1. orthorhombic NiGe in Pnma, (010) surface, 5.2 Å film: DFT (PBE) average distance from each atom to its closest neighbor 2.332 Å, film thickness (nucleus to nucleus) 3.345 Å, shortest nearest-neighbor distance 2.328 Å
2. antimony(III) telluride in R-3m, No. 166, nanosheet, 3 ML: PBE+D3(BJ) average distance from each atom to its closest neighbor 3.030 Å, z_max − z_min of the atomic positions 27.42 Å, average interlayer spacing 10.03 Å
3. Pt2Ni in P-3m1, No. 164, (0001) surface, slab thickness = 19.4 Å: DFT (PBEsol) average distance from each atom to its closest neighbor 2.576 Å, film thickness (nucleus to nucleus) 17.03 Å, shortest nearest-neighbor distance 2.572 Å
4. ZrGeSi in F222, (110) surface, 4.4 Å film: DFT (PBEsol) average distance from each atom to its closest neighbor 2.541 Å, film thickness (nucleus to nucleus) 2.550 Å, shortest nearest-neighbor distance 2.496 Å
5. magnesium silicon nitride in P3m1, No. 156, (11-20) surface, slab thickness = 9.3 Å: DFT (PBEsol) average distance from each atom to its closest neighbor 1.769 Å, film thickness (nucleus to nucleus) 8.377 Å, shortest nearest-neighbor distance 1.632 Å
6. molybdenum mononitride in P6_3/mmc, No. 194, (10-10) surface, slab thickness = 7.4 Å: DFT (PBEsol) average distance from each atom to its closest neighbor 2.103 Å, film thickness (nucleus to nucleus) 6.256 Å, shortest nearest-neighbor distance 2.083 Å
7. Ti3S4 in P6_3/m, No. 176, (0001) surface, slab thickness = 5.0 Å: DFT (PBEsol) average distance from each atom to its closest neighbor 2.343 Å, film thickness (nucleus to nucleus) 4.149 Å, shortest nearest-neighbor distance 2.305 Å
8. CaMgF4 in Cmmm, (010) surface, 7.1 Å film: DFT (PBE) average distance from each atom to its closest neighbor 2.063 Å, film thickness (nucleus to nucleus) 6.372 Å, shortest nearest-neighbor distance 1.959 Å
9. BiSbSe2Te in P2/m, No. 10, nanosheet, 2 ML: PBE+D3(BJ) average distance from each atom to its closest neighbor 2.885 Å, z_max − z_min of the atomic positions 16.91 Å, average interlayer spacing 9.651 Å
10. zinc-blende InP in F-43m, (110) surface, 6.2 Å film: DFT (PBEsol) average distance from each atom to its closest neighbor 2.526 Å, film thickness (nucleus to nucleus) 4.612 Å, shortest nearest-neighbor distance 2.509 Å
11. MnFeNi in I4mm, No. 107, (100) surface, slab thickness = 6.1 Å: DFT (PBEsol) (remark: doubtful) average distance from each atom to its closest neighbor 2.392 Å, film thickness (nucleus to nucleus) 4.832 Å, shortest nearest-neighbor distance 2.297 Å
12. TaSTe in F-43m, No. 216, (001) surface, slab thickness = 5.3 Å: DFT (PBE) average distance from each atom to its closest neighbor 2.540 Å, film thickness (nucleus to nucleus) 3.886 Å, shortest nearest-neighbor distance 2.378 Å
13. Ni3Al2Sb2 in Cm, No. 8, (010) surface, slab thickness = 9.8 Å: DFT (PBE) average distance from each atom to its closest neighbor 2.478 Å, film thickness (nucleus to nucleus) 8.408 Å, shortest nearest-neighbor distance 2.389 Å
14. cobalt(II) chloride in P-3m1, No. 164, nanosheet, 2 ML: rev-vdW-DF2 average distance from each atom to its closest neighbor 2.415 Å, z_max − z_min of the atomic positions 8.422 Å, average interlayer spacing 5.732 Å
15. Bi3SbTe6 in Cm, No. 8, nanosheet, 1-layer: PBE+D3(BJ) average distance from each atom to its closest neighbor 3.056 Å, z_max − z_min of the atomic positions 7.563 Å, lattice constant a 4.319 Å, lattice parameter b 7.493 Å
16. delafossite copper indium oxide in R-3m, No. 166, (11-20) surface, slab thickness = 9.9 Å: DFT (PBEsol) average distance from each atom to its closest neighbor 1.899 Å, film thickness (nucleus to nucleus) 8.285 Å, shortest nearest-neighbor distance 1.806 Å
17. tungsten, (110) surface, slab thickness = 17.9 Å: DFT (PBEsol) average distance from each atom to its closest neighbor 2.698 Å, film thickness (nucleus to nucleus) 15.46 Å, shortest nearest-neighbor distance 2.666 Å
18. monoclinic HfO2 in P21/c, (010) surface, 7.8 Å film: DFT (PBE) average distance from each atom to its closest neighbor 2.015 Å, film thickness (nucleus to nucleus) 6.756 Å, shortest nearest-neighbor distance 1.921 Å
19. alpha-molybdenum diboride in P6/mmm, No. 191, (10-11) surface, slab thickness = 10.2 Å: DFT (r2SCAN) average distance from each atom to its closest neighbor 1.900 Å, film thickness (nucleus to nucleus) 8.797 Å, shortest nearest-neighbor distance 1.644 Å
20. CaMoS2Cl in I-4m2, No. 119, (100) surface, slab thickness = 7.6 Å: DFT-LDA average distance from each atom to its closest neighbor 2.406 Å, film thickness (nucleus to nucleus) 7.584 Å, shortest nearest-neighbor distance 2.276 Å
21. cobalt in Fd-3m, No. 227, (001) surface, slab thickness = 5.9 Å: DFT (PBEsol) average distance from each atom to its closest neighbor 2.272 Å, film thickness (nucleus to nucleus) 4.755 Å, shortest nearest-neighbor distance 2.146 Å
22. BaTiNi2Sb2 in R3m, No. 160, (11-20) surface, slab thickness = 4.3 Å: DFT (PBEsol) average distance from each atom to its closest neighbor 2.437 Å, film thickness (nucleus to nucleus) 2.933 Å, shortest nearest-neighbor distance 2.203 Å
23. In2AlSb3 in I-4m2, No. 119, (100) surface, slab thickness = 9.2 Å: DFT (r2SCAN) average distance from each atom to its closest neighbor 2.751 Å, film thickness (nucleus to nucleus) 7.478 Å, shortest nearest-neighbor distance 2.653 Å
24. indium nitride in F-43m, No. 216, (110) surface, slab thickness = 7.1 Å: DFT (PBEsol) average distance from each atom to its closest neighbor 2.099 Å, film thickness (nucleus to nucleus) 5.380 Å, shortest nearest-neighbor distance 2.057 Å